Computed values

## adsorbate-free Ru(0001), band of the Si-C stretch of CH3 bonded to Si (one mode per cell) at the reacting site after the step SiHMe3 → SiMe3* + H*, 1.0 nm² supercell
PBEsol results
remark: the product may have lower forms
average bond length for the stretching mode: 1.891 Å

## SiO₂(101) (α-cristobalite, 4.9 single silanols/nm²), band of the O-H stretch of hydrogen-bonded OH bonded to Si (the higher in wavenumber of 2 such; one mode per cell) at the reacting site after the step O-H* + SiMe3(OEt) → O-SiMe2(OEt)* + CH4, 1.6 nm² supercell
PBEsol results
remark: the product may have lower forms
average bond length for the stretching mode: 0.987 Å

## clean monoclinic HfO₂(1̄11) surface, band of the Mo-Cl stretch of Cl bonded to Mo (one mode per cell) at the reacting site after the step MoCl5 → MoCl4* + Cl*, 1.3 nm² supercell
PBEsol results
remark: the product may have lower forms
average bond length for the stretching mode: 2.246 Å

## dimerized Si(100) slab (2×1 reconstruction, one terminal H per dimer atom), band of the C-C stretch of CH bonded to two C (mixed with the bend of CH bonded to two C; the 3rd highest in wavenumber of 3 such; one mode per cell) at the reacting site after the step Si-H* + CoCp2 → Si-C5H5* + CoH(C5H5), 1.2 nm² supercell
PBEsol results
remark: the product may have lower forms
average bond length for the stretching mode: 1.450 Å

## bare β-Si3N4(0001), band of the C-C stretch of CH3 bonded to C (mixed with the N-C stretch of CH2 bonded to C and N; the 3rd highest in wavenumber of 3 such; one mode per cell) at the reacting site after the step Hf(NEtMe)4 → Hf(NEtMe)3* + NEtMe*, 1.5 nm² cell
rev-vdW-DF2 results
remark: the product may have lower forms
average bond length for the stretching mode: 1.531 Å

## adsorbate-free Mo(110), band of the Mo-O stretch of O bonded to C and Mo (one mode per cell) at the reacting site after the step W(CO)6 → W(CO)5* + CO*, 1.1 nm² supercell
r2SCAN+rVV10 results
remark: the product may have lower forms
average bond length for the stretching mode: 2.107 Å
Cartesian spring constant between the bonded atoms along the internuclear axis: 7.3 eV/Å²
contrib. of named motion to band: 15 %